- Hf2TaVS8 (space group P3m1): PBEsol+SOC electronic density of states near the Fermi level (within about 0.4 eV) 0.378 states/eV per atom, maximum local spin moment 1.146 μB, largest magnitude of the atomic orbital moment μ$_{L}$ 0.015 μB
- Sc$_{6}$P$_{4}$SeS (space group C2): WC electronic density of states near the Fermi level (within about 0.4 eV) 0.314 states/eV per atom
- Co₈MoWTi₂ (space group No. 156): DFT-PBEsol electronic density of states near the Fermi level (within about 0.4 eV) 1.428 states/eV per atom, spin polarization around the Fermi energy -12.18 %, maximum local spin moment 0.791 μB
- Al$_{3}$CuLiNiY$_{3}$ (space group P-62c), +2.4% (0001) biaxial strain, out-of-plane dimension fixed: DFT (LDA) electronic density of states near the Fermi level (within about 0.4 eV) 0.816 states/eV per atom
- ReMoS$_{2}$Te$_{2}$ (space group Imm2), -0.8% (001) biaxial strain: DFT-r2SCAN electronic density of states near the Fermi level (within about 0.4 eV) 0.391 states/eV per atom, energy relative to the unstrained structure 0.933 meV per atom, mean biaxial stress (tension positive) -0.801 GPa
- HfRhSn (space group Pnma): DFT-PBEsol electronic density of states near the Fermi level (within about 0.4 eV) 0.564 states/eV per atom, Hill shear modulus 50.86 GPa, Hill-averaged Young's modulus 136.0 GPa, Poisson's ratio from the Hill-averaged bulk and shear moduli 0.337, polycrystalline longitudinal elastic wave velocity v$_{l}$ 4.185 km/s, polycrystalline transverse sound velocity 2.073 km/s
- SnGe$_{11}$ (space group C222), -1.5% (010) biaxial strain: GFN1-xTB (tight binding) electronic density of states near the Fermi level (within about 0.4 eV) 0.069 states/eV per atom, energy relative to the unstrained structure 3.836 meV per atom, mean biaxial stress (tension positive) -1.650 GPa
- CuNpTe$_{2}$ (space group P2$_{1}$/c): DFT (LDA) electronic density of states near the Fermi level (within about 0.4 eV) 1.854 states/eV per atom, spin polarization around the Fermi energy 97.79 %, maximum local spin moment 3.685 μB
- BiY$_{2}$Te (space group Fd-3m): WC electronic density of states near the Fermi level (within about 0.4 eV) 0.429 states/eV per atom
- TaW4MoN6 (space group P3m1): DFT-r2SCAN electronic density of states near the Fermi level (within about 0.4 eV) 0.651 states/eV per atom
- NbCo6Ti5 (space group Cmmm): vdW-DF electronic density of states near the Fermi level (within about 0.4 eV) 1.139 states/eV per atom, spin polarization around the Fermi energy 18.22 %, maximum local spin moment 1.020 μB
- TaMo3S5Te3 (space group Pm): MS-B86bl electronic density of states near the Fermi level (within about 0.4 eV) 0.355 states/eV per atom
- RhSn2 (space group Cmce), -1% biaxial strain in the (010) plane: DFT-r2SCAN electronic density of states near the Fermi level (within about 0.4 eV) 0.348 states/eV per atom, energy relative to the unstrained structure 2.828 meV per atom, mean biaxial stress (tension positive) -2.179 GPa
- Sc$_{6}$As$_{3}$Sb$_{2}$Bi (space group C2/m): BEEF-vdW electronic density of states near the Fermi level (within about 0.4 eV) 0.224 states/eV per atom
- Si$_{8}$Ge$_{3}$C$_{3}$Sn$_{2}$ (space group Pm): PBEsol+D3 electronic density of states near the Fermi level (within about 0.4 eV) 0.134 states/eV per atom
- CoMnV$_{6}$ (space group Cmmm), +0.75% (010) biaxial strain: HISS electronic density of states near the Fermi level (within about 0.4 eV) 0.701 states/eV per atom
- PbFeGe (space group Ima2): rSCAN electronic density of states near the Fermi level (within about 0.4 eV) 0.627 states/eV per atom, spin polarization around the Fermi energy -34.20 %, maximum local spin moment 2.792 μB
- MgMnCoPt (space group P-42m): DFT-HSE06 electronic density of states near the Fermi level (within about 0.4 eV) 0.384 states/eV per atom, spin polarization around the Fermi energy -35.60 %, maximum local spin moment 4.255 μB
- MnAl$_{4}$CuSe$_{8}$ (space group R3m): DFT-r2SCAN electronic density of states near the Fermi level (within about 0.4 eV) 0.146 states/eV per atom, spin polarization around the Fermi energy 94.59 %, maximum local spin moment 4.066 μB
- cadmium germanium arsenide (CdGeAs$_{2}$) (space group Ama2): DFT-HSE06 electronic density of states near the Fermi level (within about 0.4 eV) 0.103 states/eV per atom
- InB$_{7}$P$_{6}$As$_{2}$ (space group P3m1), -1.6% (0001) biaxial strain: r²SCAN+D3(BJ) electronic density of states near the Fermi level (within about 0.4 eV) 0.098 states/eV per atom, energy relative to the unstrained structure 8.976 meV per atom, mean biaxial stress (tension positive) -6.566 GPa
- Nb$_{5}$TaC$_{3}$Te$_{6}$ (space group Cm), cell parameters taken from TaNb$_{5}$C$_{3}$Se$_{6}$: rVV10 electronic density of states near the Fermi level (within about 0.4 eV) 0.337 states/eV per atom, Poisson's ratio from the Hill-averaged bulk and shear moduli 0.301
- AlIrNbLi (space group P-42m): DFT-HSE06 electronic density of states near the Fermi level (within about 0.4 eV) 0.124 states/eV per atom
- Y$_{6}$As$_{2}$P$_{3}$Te (space group C2/m): DFT-PBEsol electronic density of states near the Fermi level (within about 0.4 eV) 0.205 states/eV per atom, Hill shear modulus 56.72 GPa, Hill-averaged Young's modulus 139.3 GPa, Poisson's ratio from the Hill-averaged bulk and shear moduli 0.228, polycrystalline longitudinal elastic wave velocity v$_{l}$ 5.502 km/s, polycrystalline transverse sound velocity 3.267 km/s
- Pd$_{9}$MoTa$_{2}$ (space group P4/mmm), +2.4% (001) biaxial strain: DFT-r2SCAN electronic density of states near the Fermi level (within about 0.4 eV) 0.676 states/eV per atom, spin polarization around the Fermi energy 37.98 %, maximum local spin moment 2.640 μB
- In$_{5}$Zn$_{2}$Hf$_{4}$ (space group P2/m): DFT-HSE06 electronic density of states near the Fermi level (within about 0.4 eV) 0.281 states/eV per atom
- Cu$_{7}$ScO$_{12}$ (space group Im-3), +3% (110) biaxial strain: optPBE-vdW electronic density of states near the Fermi level (within about 0.4 eV) 0.450 states/eV per atom
- Ga$_{2}$ZnCo$_{9}$ (space group P4/mmm), -1.5% (001) biaxial strain: DFT-PBEsol electronic density of states near the Fermi level (within about 0.4 eV) 1.438 states/eV per atom, spin polarization around the Fermi energy -72.85 %, maximum local spin moment 1.499 μB, energy relative to the unstrained structure 2.165 meV per atom, mean biaxial stress (tension positive) -2.260 GPa
- GaCu$_{2}$AuS$_{4}$ (space group Ama2): DFT-PBEsol electronic density of states near the Fermi level (within about 0.4 eV) 0.544 states/eV per atom, ΔE vs. I-42m order 2.339 meV per atom
- Au$_{2}$Ca$_{4}$O (space group P2$_{1}$/m): v2-sregTM electronic density of states near the Fermi level (within about 0.4 eV) 0.454 states/eV per atom
- Al$_{7}$Cu$_{4}$Co (space group Cmm2), under an applied pressure of 4 GPa: rSCAN electronic density of states near the Fermi level (within about 0.4 eV) 0.363 states/eV per atom
- In$_{12}$NiCo$_{3}$ (space group Amm2): AM05 electronic density of states near the Fermi level (within about 0.4 eV) 0.477 states/eV per atom